Simulation summary

rock-salt lead telluride (space group Fm-3m), Bi_Te, substituted fraction x = 1/16 by DFT-LDA (remark: doubtful) -> net spin magnetic moment per cell 0.012 Bohr magnetons, highest spin magnetic moment among all atomic sites 0.006 Bohr magnetons
A-type Y2O3 (space group P-3m1), under +1% of biaxial strain in the (0001) plane by PBE0@PBE -> calculated largest gap near E_F 6.579 eV, calculated highest occupied to lowest unoccupied eigenvalue gap 6.579 eV; vs observed: unstrained Y2O3 (Ia-3): band gap = 5.7 eV
ordered Ta0.5Nb0.5C (space group P4/mmm), neutral Nb_Ta, cell size N_atoms = 32 by DFT (PBEsol) -> D(E) averaged from about 0.4 eV below to about 0.4 eV above E_F 0.339 states/eV per atom
Ga4Al2P5N (space group C2) by r2SCAN meta-GGA -> electron effective mass m* 0.20 m₀
ordered Ta0.75Nb0.25Bi (space group C2) by DFT (PBE) -> D(E) averaged from about 0.4 eV below to about 0.4 eV above E_F 0.371 states/eV per atom, formation energy referenced to the I41md phases of NbBi and TaBi -1.999 meV/atom
niobium phosphide (NbP) (space group I4_1md), neutral V_Nb, 36-atom cell, Nb-rich growth conditions by DFT (PBE) (remark: doubtful) -> defect formation energy 4.5 eV
silver bifluoride (AgHF2) (space group R-3m), (11-20) slab, film 3.7 angstroms in thickness by HSE06@PBE -> ionisation energy 8.0 eV
CoNi2Si6(100) surface (space group I4/mmm), film 7.6 angstroms in thickness by SevenNet-l3i5 (machine-learned potential) -> surface energy γ 1.3 J m-2